Computed values

the reaction HI* → H* + I* on Mo(110) precovered with 2.3 (Cp) per nm² (simulation cell of 1.75 nm² in the surface plane) was studied in harmonic transition-state theory on rev-vdW-DF2 (remark: this method missed its lab check on clean surfaces' barriers; the saddle is mainly another motion than the bond's breaking), where its log10 of the forward rate constant in s⁻¹ at 200 °C equals 12.5, its log10 of the forward rate constant in s⁻¹ at 300 °C equals 12.6, its log10 of the forward rate constant in s⁻¹ at 400 °C equals 12.7 and its log10 of the site-normalized backward rate constant in s⁻¹ at unit coverages, 300 °C equals -8.8.